Compound	Space group	System	Method	Remark	Result	measured
Ir5InGa4	P4/mmm	(110) surface, 4.2 Å film	GGA-PBEsol	-	N(E) within ~0.2 eV of EF 0.843 states/eV per atom	-
Ca2NbNi3As4	C222	Pb substituting for As (site 3 of 3), 1 in 12	r²SCAN	-	lattice parameter a 5.865 angstrom; unit-cell edge length b 5.904 angstrom; unit-cell parameter c 10.22 angstrom; doped-site bond distance d_avg, averaged over the 5 nearest neighbours 2.738 angstrom; change in average atomic volume 2.698 %	-
In₂GeTe	I4̄2d	(110) facet, 6.8 Å film	HSE	-	computed energy band gap 0.87 eV	-
MgVI4	P2/m	-	MACE-MPA-0+D3(BJ) (machine-learned potential)	-	formation energy -1.06 eV per atom	-
Ti₂CuAl₃	P3m1	gold at the copper position (Au_Cu), 1 in 4	HSE	doubtful: it includes the strain energy of another functional's geometry	substitution energy -0.87 eV	-
delta-Pd₂Al₃	P3̄m1	silver at the palladium position (Ag_Pd), 1 in 18	vdW-DF-cx	doubtful: it includes the strain energy of another functional's geometry	substitution energy 1.68 eV	-
Cd₃HgS₃Se	R3m	aluminum at the mercury position (Al_Hg), 1 in 4	MACE-MPA-0 (machine-learned potential)	-	substitution energy -1.55 eV	-
Ni3In	I4/mmm	-	HSE	doubtful: the average over energy may be far from the value at the Fermi level itself, and can even change the other way	N(E) within ~0.2 eV of EF 0.507 states/eV per atom	-
Al₇As₃Sb₄	R3m	neutral antimony antisite on the arsenic site (Sb_As) (site 2 of 3), 42-atom cell, from the pure elements	PBEsol+D3(BJ)	doubtful: it includes the strain energy of another functional's geometry	energy of formation 0.42 eV	-
CoNiCu₃Al₅	P4mm	gallium at the aluminum position (Ga_Al) (site 5 of 5), 1 in 20	GGA-PBEsol	-	substitution energy 0.48 eV	-
In₃Ga₃P₂As₄	P3m1	neutral vacancy on the indium sublattice (V_In) (next to 1 As and 3 P), 48-atom cell	GGA-PBEsol	doubtful: the moment doesn't fit the electron count, so bands are partly filled on this k-mesh	computed E_LUMO − E_HOMO 0.000 eV	-
Y₆Ru₅Ag	-	film, in (001) orientation,, about 7 Å thick ({110} on the underlying cubic axes), with Rh for the outermost Ru	GGA-PBEsol	-	⟨dNN⟩ 2.855 angstrom; thickness between the outermost atoms 5.022 angstrom; distance from a substituent to the closest unsubstituted atom of the slab 2.766 angstrom	-
α-quartz GeO₂	P3₁21	(101̄1) facet, 13.8 Å film	HSE	-	computed energy band gap 2.16 eV	bulk GeO2 (hexagonal, quartz type, P3121): band gap = 6.6 eV
pyrochlore-type In₂Si₂O₇	-	copper at the silicon position (Cu_Si), 1 in 8	vdW-DF-C09	-	net spin magnetization integrated over the cell 1 μB; largest single-site spin moment (m_max) 0.386 μB	-
La3YO6	Cm	-	HSE	-	excess enthalpy over a mechanical mixture of P3̄m1 La₂O₃ and P3̄m1 Y₂O₃ 20.06 meV atom⁻¹	-
La7Bi3N2	Cmmm	(100) surface, 7.7 Å film	HISS	-	computed energy band gap 0.00 eV	-
Cd₃SSeTe	P6₃mc	oxygen at the sulfur position (O_S), 1 in 6	r²SCAN	-	substitution energy 0.08 eV	-
Mg₆Pt₅Ag	-	film, in (001) orientation,, about 14 Å thick ({101} on the underlying tetragonal axes)	r²SCAN	-	N(E) within ~0.2 eV of EF 0.269 states/eV per atom	-
TiSiC₂	P4̄m2	neutral titanium antisite on the silicon site (Ti_Si), 32-atom cell	vdW-DF-cx	-	computed largest spacing between adjacent energy levels near the Fermi level 0.485 eV; computed E_LUMO − E_HOMO 0.485 eV	-
ZrCu₂Ga	Fm3̄m	(110) facet, 6.5 Å film	LDA	-	work function Φ 4.58 eV	-
In6PAs5	R3	-	HSE	-	average volume per atom 27.9 A^3/atom	-
Ga₂Al₄N₃As₃	P3m1	neutral vacancy on the gallium sublattice (V_Ga) (4-fold site), 36-atom cell, from the pure elements	optB88-vdW	doubtful: it includes the strain energy of another functional's geometry	energy of formation -0.50 eV	-
Ba₂NiZn	R3m	-	r²SCAN	-	formation energy -0.10 eV per atom	-
Pd₄Cu₃Sn₂	C2/m	(001) facet, 15.9 Å film	r²SCAN	-	⟨dNN⟩ 2.628 angstrom; slab thickness d between the centres of the outermost atoms 14.70 angstrom; minimum distance between any two atoms 2.531 angstrom	-
Mg2CrFeAl2O8	Imm2	-	GGA-PBEsol	not the ground state	bulk modulus B0 185 GPa	-
CsRhSe₂	P3̄m1	(112̄0) facet, 9.7 Å film	r²SCAN	-	⟨dNN⟩ 2.701 angstrom; slab thickness d between the centres of the outermost atoms 9.630 angstrom; minimum distance between any two atoms 2.362 angstrom	-
Pt6Cu5Al	Cmmm	(010) surface, 5.9 Å film	r2SCAN+SOC	doubtful: it includes the strain energy of another functional's geometry	specific surface energy 2.01 J/m2	-
Ta2W2S3Se5	P3m1	neutral Se-on-W antisite (site 1 of 2), 48-atom cell, from the pure elements	HSE	doubtful: it includes the strain energy of another functional's geometry	energy of formation 5.43 eV	-
HfWO₄	I4₁md	(110) facet, 7.2 Å film	r²SCAN	-	specific surface energy 1.33 J/m2	-
BaSiO3	P212121	(001) surface, 18.7 Å film	HSE	-	specific surface energy 0.43 J/m2	-
FeIr2Pd	R-3m	(11-20) surface, 8.1 Å film	r²SCAN	doubtful	work function Φ 4.65 eV	-
MgAg₃	-	film, in (0001) orientation,, about 7 Å thick	WC	-	work function Φ 4.33 eV	-